First-principles data

| compound | system | method | remark | Eb(H) referenced to H interstitial 4.9 Å inside a-In2O3, bound > 0, EF = EV of a-In2O3 [eV] | Eb(H) referenced to H interstitial 4.9 Å inside a-In2O3, bound > 0, EF = midgap of a-In2O3 [eV] | hydrogen binding energy with respect to interstitial H 4.9 Å into amorphous In2O3 (positive = bound), Fermi level at the conduction-band minimum of amorphous In2O3 [eV] |
|---|---|---|---|---|---|---|
| an In vacancy with added H near the interface of amorphous HfO2 on amorphous In2O3 | 3.0 Å into the amorphous In2O3 from interface 1 | r2SCAN | one site in one model; includes a wider rearrangement of the stack; not checked against measurements | -0.15 | 1.02 | 2.38 |